Simulation summary

Within DFT-r2SCAN, Al on Si's site next to Ge on Si's site in 4H-SiC (space group P63mc) is found to have a transition level above valence band (0/-1) of 0.10 eV.
Within r²SCAN+rVV10 with HSE06 band edges, a native Sb interstitial (Sbᵢ) in Ba₂ZnSb₂ (space group Ibam, No. 72) (in the growth regime where the defect forms most readily) is found to have a formation energy with Fermi level at valence band top (charge +1) of 1.32 eV.
Within DFT-r2SCAN, the (100) facet of face-centered cubic Ag (Ag-terminated, with Ag beneath) is found to have a tensile surface stress averaged over directions of 1.2 N/m.
Within PBE0, a F interstitial adjacent to a H interstitial (Fᵢ–Hᵢ) in InGaZnO₄ (space group P2/m, No. 10) (chemically ordered alloy) (remark: F_i can rearrange into a lower defect) is found to have a binding energy (positive if they attract) (F_i(0) + H_i(+1) → F_i–H_i(+1)) of 0.41 eV and a binding energy (positive if they attract) (F_i(-1) + H_i(+1) → F_i–H_i(0)) of 0.76 eV.
The (103) facet of YIrGe₂ (space group Immm, No. 71) (YGe₂-terminated, with 2 Ge beneath) was studied in DFT-r2SCAN, where its tensile surface stress averaged over directions equals 1.6 N/m.
Within r²SCAN+rVV10 with HSE06 band edges, As on Se's site in Sb2Se3 (space group C2/m) (site 4i at 0.47 0 0.71, in the growth that favours it most) is found to have a formation energy with Fermi level in mid gap of 0.43 eV.
Within DFT-r2SCAN, the (100) surface of MgIr3Ga2 (space group P4/mmm) (ending in half a plane of MgGa2 over 3 Ir) is found to have a work function of 4.09 eV.
The (11-20) facet of SrCoRuO₆ (space group P312, No. 149) (terminated by 2 O, with O beneath, from the bulk band edges) was studied in r²SCAN+U, where its ionization potential equals 6.35 eV.